Formula  Space group  Case  Theory  Remark  Result
Si2CN4  Aea2  interstitial P  DD-RSH-CAM  a lower state may be missing; a charge may not be stable; this method missed its lab check  (+3/+2) CTL above the VBM 1.88 eV; (+3/+2) CTL below the CBM 5.58 eV; (+2/+1) CTL above the VBM 1.94 eV; (+2/+1) CTL below the CBM 5.52 eV
polar orthorhombic (Pca21) Hf0.5Zr0.5O2 with Ge on 6.25% of the cation sites and Ti on 6.25% of the cation sites  -  no applied stress, one quasirandom Hf14Zr14Ge2Ti2O64 supercell, single-domain homogeneous reversal, Pbcm-mediated, O crossing from one side of the cation planes to the other  GGA-PBEsol  the same calculation in r2SCAN+rVV10 missed its lab check; real films switch at far lower fields  forward-switching intrinsic E_c, from the steepest gradient of the energy–polarization path 16.1 MV/cm; intrinsic coercive field from max. dE/dP along the path, backward switching 15.8 MV/cm
amorphous GaZnO_x (Ga/Zn = 5/1)  -  H atom (of a hydroxyl; nearest O at 0.977 and 1.81 Å; its O has Ga at 1.91 Å (which has 5 O), Zn at 1.91 Å (4 O)) at interstitial H (charge -1; as a hydroxyl; nearest metals Ga at 2.3 Å, Zn at 2.4 Å, Ga at 2.6 Å, Ga at 3.1 Å and Zn at 3.2 Å)  LAK on r2SCAN geometries  such values missed their lab check, which had only other elements; a learned potential made the glass; metals trap two of the electrons  ²H QCC (C_Q) 0.252 MHz; η (EFG) 0.13
parallel-plate capacitor of wurtzite-type Al0.67Sc0.33N(0001) with both Mo(110) plates grounded  -  8 cation planes thick, ordered alloy with zigzag chains of the rarer cation, bcc Mo strained to fit the film, abrupt single-domain model, with Pt in place of the metal of the electrode's first plane at its top interface, polarized toward the top interface  TASK on r2SCAN+rVV10 geometries  not checked against measurements; an electrode reconstructed  change of the top interface's conduction-band barrier relative to the unmodified interface 0.22 eV